compound & case & theory & remark & result \\
\hline
amorphous InGaZnO_x (In/Ga/Zn molar ratio 1/2/1) & O atom (bonded to 2 In and 1 Zn; 3.29 Å from the defect) at an O vacancy (charge 0; the missing O was bonded to 1 In and 2 Ga; nearest metals Ga at 1.6 Å, In at 1.9 Å, Ga at 2.4 Å, Zn at 2.8 Å and In at 3.6 Å) & LAK on r2SCAN geometries & such values missed their lab check; a learned potential made the glass & quadrupole coupling C_Q of ¹⁷O 4.88 MHz \\
amorphous In-Zn oxide (In:Zn = 2:1) & O atom (bonded to 3 In and 1 Zn at 2.04 to 2.41 Å), defect-free, quenched sample 4 & r2SCAN & such values missed their lab check; a learned potential made the glass & quadrupole coupling C_Q of ¹⁷O 4.32 MHz; field-gradient asymmetry η 0.42 \\
amorphous In-Ga-Zn oxide (In:Ga:Zn = 2:3:1) & O atom (bonded to 1 In, 2 Ga and 1 Zn; 3.92 Å from the defect) at an O vacancy with one H 6.0 Å away (charge -1; as H on metal; the missing O was bonded to 1 In and 2 Ga; the metals nearest to the vacant site are In at 2.0 Å, Zn at 2.3 Å, Ga at 2.5 Å, Ga at 3.0 Å and In at 3.1 Å) & LAK on r2SCAN geometries & such values missed their lab check; a learned potential made the glass; it may ionize in a larger cell; metals trap two of the electrons, and in HSE06 such forms are almost never as stable as charge +1 & quadrupole coupling C_Q of ¹⁷O -2.92 MHz \\
amorphous InGaZnO_x (In/Ga/Zn molar ratio 1/4/1) & O atom (bonded to 3 Ga at 1.85 to 1.88 Å), defect-free, quenched sample 4 & r2SCAN & such values missed their lab check; a learned potential made the glass & quadrupole coupling C_Q of ¹⁷O 5.80 MHz; field-gradient asymmetry η 0.10 \\
amorphous InGaZnO_x (In/Ga/Zn molar ratio 2/1/2) & O atom (bonded to 2 In and 2 Zn; 3.55 Å from the defect) at an O vacancy with one H 2.1 Å away (charge -1; as H on metal; the missing O was bonded to 3 In and 1 Zn; the metals nearest to the vacant site are Zn at 1.7 Å, In at 1.7 Å, In at 2.1 Å, In at 2.6 Å and Zn at 3.6 Å) & HSE06 on r2SCAN geometries & such values missed their lab check; a learned potential made the glass; it may ionize in a larger cell; metals trap two of the electrons, and in HSE06 such forms are almost never as stable as charge +1 & quadrupole coupling C_Q of ¹⁷O 1.54 MHz \\
Ga-Zn-O in the amorphous phase (Ga:Zn at. ratio 1:2) & O atom (bonded to 2 Ga and 2 Zn at 1.83 to 2.15 Å), defect-free, quenched sample 5 & r2SCAN & such values missed their lab check; a learned potential made the glass & quadrupole coupling C_Q of ¹⁷O 2.72 MHz; field-gradient asymmetry η 0.46 \\
amorphous In-Ga oxide (In:Ga = 1:2) & O atom (bonded to 1 In and 2 Ga at 1.84 to 2.14 Å), defect-free, quenched sample 6 & HSE06 on r2SCAN geometries & such values missed their lab check; a learned potential made the glass & quadrupole coupling C_Q of ¹⁷O 6.73 MHz \\
In-Ga-O in the amorphous phase (In:Ga at. ratio 3:1) & O atom (bonded to 4 In; 2.68 Å from the defect) at interstitial H (charge -1; as H on metal; nearest metals In at 1.8 Å, In at 1.9 Å, In at 3.0 Å, In at 3.1 Å and In at 3.1 Å) & r2SCAN & such values missed their lab check; a learned potential made the glass; usually not the lowest form at this charge & quadrupole coupling C_Q of ¹⁷O 2.79 MHz; field-gradient asymmetry η 0.58 \\